DFT results

a-InGaZnO (In:Ga:Zn = 2:3:1), O atom (bonded to 2 In, 1 Ga and 1 Zn at 2.06 to 2.22 Å), melt-quench model no. 8, without defects | r²SCAN with semicore states (remark: such values missed their lab check; a learned potential made the glass) | ¹⁷O quadrupolar coupling constant C_Q -1.73 MHz